With PBEsol ΔSCF on r²SCAN+rVV10 geometries, we obtain for a C atom (in C5H5MgO3; bonded to H and 2 C; C-C 1.34 to 1.49 Å) of the adsorbed product of the step O-Mg(C5H5)* + O3 → O-Mg(C5H5O3)* (earlier: MgCp2 binds at O-H and loses Cp as CpH) on α-cristobalite SiO2(101) with 4.9 single silanols per nm² (coverage 0.61 per nm²) (remark: its lab check passed, but had no case like this; the product may have lower forms) a core-level C 1s binding energy (from the vacuum level of the adsorbate-free surface, calibrated to one measured line) of 288.71 eV. With PBEsol ΔSCF on r²SCAN+rVV10 geometries, we obtain for a C atom (in C6H17N2Si; bonded to 3 H and N; C-N 1.50 Å; one of 3 alike) of reacted SiMe2(NMe2)2 (split into C6H17N2Si (on N and Si) and H (on N)) on clean β-Si₃N₄(0001) slab (adsorption density 0.67 nm⁻²) (remark: its lab check passed, but had no case like this; the surface is metastable, as it has a lower form; other products may be lower) a core-level C 1s binding energy (from the vacuum level of the adsorbate-free surface, calibrated to one measured line) of 291.61 eV. With r²SCAN ΔSCF on r²SCAN+rVV10 geometries, we obtain for a C atom (in C2H6Al; bonded to 3 H and Al; one of 2 alike) of reacted AlMe3 (split into C2H6Al (on Si) and CH3 (on Si)) on bare Si(111), with adatoms and rest atoms (2×2) (adsorption density 0.65 nm⁻²) (remark: its lab check passed, but had no case like this; the real surface's full reconstruction is left out; other products may be lower) a core-level C 1s binding energy (from the vacuum level of the adsorbate-free surface, calibrated to one measured line) of 287.54 eV. Calculations on a C atom (bonded to 3 H and N; one of 4 alike) of intact adsorbed SiMe2(NMe2)2 on amorphous Al2O3 with 7.2 F per nm² (coverage 0.90 per nm²) with HSE06 ΔSCF on r²SCAN+rVV10 geometries (remark: its lab check passed, but had no case like this; one small patch, and a learned potential made the glass; the surface is metastable, as it has a lower form) yield a core-level C 1s binding energy (from the vacuum level of the adsorbate-free surface, calibrated to one measured line) of 292.63 eV. Calculations on a C atom (bonded to 3 H and N; one of 8 alike) of intact adsorbed Ti(NMe2)4 on clean (001) face of TiSi₂ in the C54 structure (adsorption density 0.64 nm⁻²) with RPBE ΔSCF on r²SCAN+rVV10 geometries (remark: its lab check passed, but had no case like this; the thin slab distorts; the surface is metastable, as it has a lower form; partly dissociated, with a bond stretched by over 18%) yield a core-level C 1s binding energy (from the Fermi level, calibrated to one measured line) of 285.44 eV. Calculations on a C atom (in C2H5OZn; bonded to 2 H, O and C) of the adsorbed product of the step O-ZnEt* + H2O2 → O-Zn(OEt)* + H2O (earlier: ZnEt2 binds at O-H and loses Et as C2H6) on hydroxylated wurtzite ZnO(0001), with 5.6 bridging OH per nm² (coverage 0.92 per nm²) with HSE06 ΔSCF on r²SCAN+rVV10 geometries (remark: its lab check passed, but had no case like this; the slab has an unscreened polarization field; the slab's own field lowers the top's lines by roughly 0.2 eV against the substrate's; the product may have lower forms) yield a core-level C 1s binding energy (from the vacuum level of the adsorbate-free surface, calibrated to one measured line) of 289.37 eV. Calculations on a C atom (in C2H6Ga; bonded to 3 H and Ga; one of 2 alike) of the adsorbed product of the step Ge-H* + GaMe3 → Ge-GaMe2* + CH4 on Ge(100)-(2×1), with one H on each dimer atom (coverage 0.78 per nm²) with HSE06 ΔSCF on r²SCAN+rVV10 geometries (remark: its lab check passed, but had no case like this; the product may have lower forms) yield a core-level C 1s binding energy (from the vacuum level of the adsorbate-free surface, calibrated to one measured line) of 288.42 eV. Calculations on a C atom (in C5HF6O2; bonded to H and 2 C) of reacted hexafluoroacetylacetone (enol) (split into C5HF6O2 (on Hf and O) and H (on O)) on pristine monoclinic HfO₂(001) (adsorption density 0.95 nm⁻²) with r²SCAN ΔSCF on r²SCAN+rVV10 geometries (remark: its lab check passed, but had no case like this; the surface is metastable, as it has a lower form; other products may be lower) yield a core-level C 1s binding energy (from the vacuum level of the adsorbate-free surface, calibrated to one measured line) of 289.50 eV. With PBEsol ΔSCF on r²SCAN+rVV10 geometries, we obtain for a C atom (bonded to 2 H, O and C; one of 4 alike) of intact adsorbed Si(OEt)4 on pristine TiN(100) (adsorption density 0.86 nm⁻²) (remark: its lab check passed, but had no case like this; the hole is probably overscreened in this small cell) a core-level C 1s binding energy (from the Fermi level, calibrated to one measured line) of 287.34 eV. Calculations on a C atom (bonded to H and 2 O, and to N of the surface) of intact adsorbed HCOOH on pristine GaN(101̄0) (adsorption density 1.01 nm⁻²) with r²SCAN ΔSCF on r²SCAN+rVV10 geometries (remark: its lab check passed, but had no case like this; at best metastable, as a reacted form is lower) yield a core-level C 1s binding energy (from the vacuum level of the adsorbate-free surface, calibrated to one measured line) of 292.60 eV. Calculations on a C atom (bonded to H and 2 C; C-C 1.37 to 1.46 Å) of intact adsorbed Pt(MeCp)Me3 on bare cubic TaN(100), distorted (coverage 0.65 per nm²) with r²SCAN ΔSCF on r²SCAN+rVV10 geometries (remark: its lab check passed, but had no case like this; the thin slab distorts; the surface is metastable, as it has a lower form; partly dissociated, with a bond stretched by over 18%; the slab is probably too thin, so it may be 0.4 eV off) yield a core-level C 1s binding energy (from the Fermi level, calibrated to one measured line) of 284.33 eV. Calculations on a C atom (in C6H16N2Ti; bonded to 2 H, N and C; one of 2 alike) of the adsorbed product of the step O-H* + O-Ti(NEtMe)3* → (O)2Ti(NEtMe)2* + HNEtMe (earlier: Ti(NEtMe)4 binds at O-H and loses NEtMe as HNEtMe) on hydroxylated anatase TiO₂(001) surface (4.7 terminal OH/nm²) (adsorption density 0.78 nm⁻²) with r²SCAN ΔSCF on r²SCAN+rVV10 geometries (remark: its lab check passed, but had no case like this; the real surface's full reconstruction is left out; the product may have lower forms) yield a core-level C 1s binding energy (from the vacuum level of the adsorbate-free surface, calibrated to one measured line) of 290.98 eV. Calculations on a C atom (bonded to H and 2 O, and to O of the surface) of intact adsorbed HCOOH on clean bixbyite Y₂O₃(111) surface (adsorption density 0.52 nm⁻²) with HSE06 ΔSCF on r²SCAN+rVV10 geometries (remark: its lab check passed, but had no case like this; at best metastable, as a reacted form is lower) yield a core-level C 1s binding energy (from the vacuum level of the adsorbate-free surface, calibrated to one measured line) of 293.61 eV. With PBEsol ΔSCF on r²SCAN+rVV10 geometries, we obtain for a C atom (in C4H10Ga; bonded to 2 H, C and Ga; one of 2 alike) of reacted GaEt3 (split into C4H10Ga (on Al and N) and C2H5 (on Al)) on bare AlN(10-10) (coverage 1.08 per nm²) (remark: its lab check passed, but had no case like this; other products may be lower) a core-level C 1s binding energy (from the vacuum level of the adsorbate-free surface, calibrated to one measured line) of 289.44 eV. Calculations on a C atom (in CO; bonded to O, and to Pt of the surface) of the adsorbed product of the step Ru(dmbd)(CO)3 → Ru(dmbd)(CO)2* + CO* (dmbd = 2,3-dimethylbutadiene) on Pt(111), with a quarter layer of O in fcc hollows (2×2) (coverage 0.94 per nm²) with RPBE ΔSCF on r²SCAN+rVV10 geometries (remark: its lab check passed, but had no case like this; the program warned about the relaxation's electronic state; the product may have lower forms) yield a core-level C 1s binding energy (from the Fermi level, calibrated to one measured line) of 286.46 eV. Calculations on a C atom (in C4O4W; bonded to O and W, and to 3 W of the surface; one of 2 alike) of the adsorbed product of the step W(CO)5* → W(CO)4* + CO* (earlier: W(CO)6 dissociates at its bond to CO) on uncovered (110) face of tungsten (adsorption density 0.88 nm⁻²) with PBEsol ΔSCF on r²SCAN+rVV10 geometries (remark: its lab check passed, but had no case like this; the product may have lower forms) yield a core-level C 1s binding energy (from the Fermi level, calibrated to one measured line) of 284.59 eV.